Computed values

When a (100) slab of tetragonal MgTl2SiSe4 (space group I-42m, #121) (4.0 Å thick film) is calculated with HSE, the E_surf is 0.19 J/m^2.

When a (100) slab of tetragonal Ti2NbCN2 (space group I4mm, #107) (7.6 Å thick film) is calculated with GGA-PBEsol, the computed bandgap is 0.00 eV.

When a (100) slab of tetragonal HfPt2Si2 (space group I4/mmm, #139) (3.9 Å thick film) is calculated with r²SCAN, the E_surf is 1.47 J/m^2.

We ran r²SCAN on titanium replacing vanadium (Ti_V) in hexagonal Na2NbVS4 (space group P-6m2, #187) (1 in every 4 substituted) and found that its lattice constant a is 3.390 Å, its cell parameter along the c axis is 14.01 Å, its average nearest-neighbor distance at the 6-coordinate dopant site is 2.456 Å and its relative variation of the volume per atom is 1.504 %.

We ran r²SCAN on a (001) slab of tetragonal ZrNiSi (space group P4/nmm, #129) (12.7 Å thick film) and found that its vacuum work function is 2.97 eV.

When a (100) slab of tetragonal NpFe2Si2 (space group I4/mmm, #139) (3.9 Å thick film) is calculated with LDA, the E_surf is 1.87 J/m^2.

We ran GGA-PBEsol on cubic Ti2WAl (space group Fm-3m, #225) (remark: doubtful: the average over energy may be far from the value at the Fermi level itself, and can even change the other way) and found that its density of states within about 0.4 eV of the Fermi energy is 0.673 states/eV per atom.

We ran r²SCAN on monoclinic TaNbMoP3 (space group Cm, #8) and found that its density of states within about 0.4 eV of the Fermi energy is 0.376 states/eV per atom.

We ran rVV10 on a neutral vacancy on the calcium sublattice (VCa) in cubic perovskite CsCaH3 (simulation box of 40 atoms) and found that its total magnetic moment per cell is 2 μB and its maximum local spin moment is 0.115 μB.

When a neutral vacancy on the oxygen sublattice (VO) (10-fold site) in rhombohedral CaPuO4 (space group R-3m, #166) (simulation box of 24 atoms) is calculated with r²SCAN, the total magnetic moment per cell is 10 μB and the maximum local spin moment is 3.292 μB.

When tetragonal Ti6IrCo (space group I4/mmm, #139) is calculated with GGA-PBEsol, the bulk modulus is 151 GPa.

We ran HSE on a (010) slab of monoclinic La2Ni2Ga (space group C2/c, #15) (11.0 Å thick film) (remark: doubtful: it includes the strain energy of another functional's geometry) and found that its E_surf is 1.12 J/m^2.

We ran GGA-PBEsol on rhombohedral K3Ag3As2 (space group R-3m, #166) and found that its stiffness matrix element C44 is 12.44 GPa, its polycrystalline Poisson's ratio ν (Hill average) is 0.303, its polycrystalline longitudinal elastic wave velocity v_l is 3.063 km s⁻¹, its polycrystalline transverse sound velocity is 1.627 km s⁻¹ and its θ_D^el is 180.9 K.

When a 2D sheet of rhombohedral Pt3PdSe8 (space group R-3m, #166) (thickness of 2 layers) is calculated with rev-vdW-DF2, the ionization energy is 5.22 eV.

When a (11-20) slab of trigonal HfZrNb2N4 (space group P3m1, #156) (7.6 Å thick film) is calculated with PET-MAD-S 1.6 (machine-learned potential), the E_surf is 2.70 J/m^2.

When a (110) slab of tetragonal WIr (space group P4/mmm, #123) (7.8 Å thick film) is calculated with HSE (remark: doubtful: it includes the strain energy of another functional's geometry), the E_surf is 3.88 J/m^2.

We ran r2SCAN+SOC on a neutral H interstitial in La5Sb3Br (space group P63/mcm) (36-atom cell) and found that its density of states within about 0.4 eV of the Fermi energy is 0.686 states/eV per atom.

When a neutral vacancy on the arsenic sublattice (VAs) (next to 6 Hf) in hexagonal SrHf3As4 (space group P63/mmc, #194) (48-atom cell, μ_i = μ_i(pure element)) is calculated with rev-vdW-DF2 (remark: doubtful: it includes the strain energy of another functional's geometry), the defect formation enthalpy ΔH_f is 3.00 eV.

When magnesium replacing tin (MgSn) in hexagonal Ti4C2GeSn (space group P-6m2, #187) (1 in every 4 substituted) is calculated with MACE-MPA-0 (machine-learned potential), the substitutional energy is 0.80 eV.

When monoclinic La3Y2ScO9 (space group Cm, #8) is calculated with rMS-RPBEl, the computed largest E_g near the Fermi energy is 4.097 eV and the computed gap between the highest occupied and lowest unoccupied levels is 4.097 eV.

When neutral antisite yttrium on the indium sublattice (YIn) in tetragonal Y2InSn2 (space group P4/mbm, #127) (simulation box of 30 atoms) is calculated with r²SCAN, the average outward displacement of the defect's nearest neighbors is -0.072 Å and the maximum displacement of a host atom from its unrelaxed position is 1.278 Å.

We ran LDA on a neutral vacancy on the sulfur sublattice (VS) (site 4 of 4) in monoclinic CsIn5S8 (space group C2/m, #12) (28-atom cell, μ_i = μ_i(pure element)) (remark: doubtful: it includes the strain energy of another functional's geometry) and found that its defect formation enthalpy ΔH_f is 2.42 eV.

When a (100) slab of tetragonal Sr6InAl (space group I4/mmm, #139) (8.6 Å thick film) is calculated with HSE, the vacuum work function is 2.80 eV.

When a neutral vacancy on the calcium sublattice (VCa) in tetragonal Ca2Pd2Cu4P5 (space group I4/mmm, #139) (simulation box of 26 atoms) is calculated with r2SCAN+SOC, the density of states within about 0.4 eV of the Fermi energy is 0.335 states/eV per atom.